DFT results

| Compound | Symmetry | Method | net spin moment [μB/atom] |
|---|---|---|---|
| TiSn2 | I4/mcm, #140 | DFT (r2SCAN) | 0.00 |